First-principles data

Compound, Symmetry, Theory, Remark, Result, measured
IrSiTe3, "R-3, No. 148", HSE06+D3, -, calculated lowest direct bandgap 1.25 eV; density ρ 8.26 g/cm3; decomposition energy (negative if stable) 122 meV atom⁻¹, -
LiAlSiS4, "C2221, No. 20", DFT-HSE06, -, calculated lowest direct bandgap 3.58 eV, -
LaZnAlP2O, "P63mc, No. 186", DFT-HSE06, -, calculated lowest direct bandgap 2.85 eV; density ρ 4.42 g/cm3; decomposition energy (negative if stable) 45 meV atom⁻¹, -
K3HoV2O8, P-3m1, DFT-HSE06, 4f levels left out, calculated lowest direct bandgap 5.10 eV, -
SbNOF6, "P1, No. 1", DFT-HSE06, -, calculated lowest direct bandgap 5.31 eV, -
MnRh2O4, Fd-3m, DFT-HSE06, -, calculated lowest direct bandgap 2.76 eV; density ρ 6.79 g/cm3; decomposition energy (negative if stable) -62 meV atom⁻¹, -
Mg2Al2Ta2O9, "P-3c1, No. 165", DFT-HSE06, -, calculated lowest direct bandgap 2.01 eV; calculated band gap in the presence of spin-orbit coupling 1.84 eV, -
K2ZrO3, Cmc21, HSE06+D3, -, calculated lowest direct bandgap 5.52 eV; density ρ 3.52 g/cm3, "K2ZrO3 (Pnma): density = 3.3 g/cm³ (single crystal, X-ray density, X-ray diffraction)"
AgInS2 (AIS), "R-3m, No. 166", DFT-HSE06, -, calculated lowest direct bandgap 0.91 eV, "AgInS2 (chalcopyrite, I-42d): band gap = 1.9 eV (direct, at unspecified low temperature, electroreflectance)"
Cu2HgSiTe4, "Pmn21, No. 31", DFT-HSE06, -, calculated lowest direct bandgap 0.93 eV, -
tetragonal cuprous sulfide, -, DFT-HSE06, -, calculated lowest direct bandgap 1.57 eV; density ρ 5.83 g/cm3; decomposition energy (negative if stable) 20 meV atom⁻¹, "density = 5.93 g/cm³ (tetragonal, quenched high-pressure form, specific gravity); Cu2S (γ): smallest direct gap = 1.83 eV (film, 300 K, transmission and reflection)"
Cd2SbAs, "Pca21, No. 29", DFT-HSE06, -, calculated lowest direct bandgap 0.87 eV, -
Pd2SeI2, "P41212, No. 92", DFT-r2SCAN, -, calculated lowest direct bandgap 0.89 eV, -
α-mercurous molybdate, -, DFT-HSE06, -, calculated lowest direct bandgap 3.07 eV; calculated band gap in the presence of spin-orbit coupling 2.93 eV; density ρ 7.87 g/cm3; decomposition energy (negative if stable) 24 meV atom⁻¹, -
Ba5Sb3, "P63/mcm, No. 193", DFT-HSE06, -, calculated lowest direct bandgap 0.55 eV, -
Ga22O5Se23, "Cm, No. 8", DFT-r2SCAN, -, calculated lowest direct bandgap 1.09 eV, -
LiAgSe, "P4/nmm, No. 129", r²SCAN+D4, -, calculated lowest direct bandgap 1.10 eV, -
BeB2S4, P42/m, DFT-HSE06, -, calculated lowest direct bandgap 3.73 eV, -
reidite (zirconium orthosilicate), "I41/a, No. 88", DFT-HSE06, -, calculated lowest direct bandgap 6.08 eV, -
Li11O6, "P63/mmc, No. 194", DFT-HSE06, -, calculated lowest direct bandgap 2.68 eV, -
KW2SbO8, "P1, No. 1", DFT-r2SCAN, -, calculated lowest direct bandgap 3.92 eV; calculated band gap in the presence of spin-orbit coupling 3.67 eV, -
Ge4Se3S, P-1, DFT-HSE06, -, calculated lowest direct bandgap 1.47 eV, -
Ca2TiO4, "Fd-3m, No. 227", DFT-HSE06, -, calculated lowest direct bandgap 5.86 eV; density ρ 3.40 g/cm3; decomposition energy (negative if stable) 105 meV atom⁻¹, -
CuBe2BSe4, "I-42m, No. 121", DFT-HSE06, -, calculated lowest direct bandgap 3.03 eV; calculated band gap in the presence of spin-orbit coupling 2.94 eV, -